MnFe4SiB2 in I4/mcm | phonons alone in PBEsol, with the spins held in order, at 300 K | phonon-limited mean free path of electrons at 300 K 3.2 nm | phonon-limited resistivity at 300 K 66.18 μΩ cm
ZrMn$_4$Ga$_4$Al$_4$ in I4/mmm | phonons alone in PBEsol, with the spins held in order, at 300 K | phonon-limited mean free path of electrons at 300 K 3.3 nm | phonon-limited resistivity at 300 K 57.44 μΩ cm
FePt$_2$ in I4/mmm | phonons alone in PBEsol, with the spins held in order, at 300 K | phonon-limited mean free path of electrons at 300 K 29.3 nm | phonon-limited resistivity at 300 K 4.23 μΩ cm
Sc3Fe7B2 in R-3m | phonons alone in PBEsol, with the spins held in order, at 300 K | phonon-limited mean free path of electrons at 300 K 4.5 nm | phonon-limited resistivity at 300 K 50.31 μΩ cm
WCo$_7$ in P$\bar{6}$m2 | phonons alone in PBEsol, with the spins held in order, at 300 K | phonon-limited mean free path of electrons at 300 K 6.9 nm | phonon-limited resistivity at 300 K 26.73 μΩ cm
Mn2Fe3Al3 in Immm | phonons alone in PBEsol, with the spins held in order, at 300 K (remark: relaxed again to a c axis 9% shorter than its try's) | phonon-limited mean free path of electrons at 300 K 8.1 nm | phonon-limited resistivity at 300 K 27.24 μΩ cm
Mn$_7$Ni$_9$ in I4/mmm | phonons alone in PBEsol, with the spins held in order, at 300 K | phonon-limited mean free path of electrons at 300 K 13.3 nm | phonon-limited resistivity at 300 K 20.64 μΩ cm
SmYCo4 in F-43m | phonons alone in PBEsol, with the spins held in order, at 300 K | phonon-limited mean free path of electrons at 300 K 3.7 nm | phonon-limited resistivity at 300 K 49.69 μΩ cm
Ca2MnZn2As2O2 in I4/mmm | phonons alone in PBEsol, with the spins held in order, at 300 K | phonon-limited mean free path of electrons at 300 K 2.6 nm | phonon-limited resistivity at 300 K 158.03 μΩ cm
CaZrMn$_4$Si$_4$ in P4/mmm | phonons alone in PBEsol, with the spins held in order, at 300 K | phonon-limited mean free path of electrons at 300 K 5.7 nm | phonon-limited resistivity at 300 K 39.75 μΩ cm
ScFe$_6$Ga$_6$ in Immm | phonons alone in PBEsol, with the spins held in order, at 300 K | phonon-limited mean free path of electrons at 300 K 7.1 nm | phonon-limited resistivity at 300 K 24.22 μΩ cm
Mn3Co4Ge in I4/mmm | phonons alone in PBEsol, with the spins held in order, at 300 K | phonon-limited mean free path of electrons at 300 K 6.9 nm | phonon-limited resistivity at 300 K 45.10 μΩ cm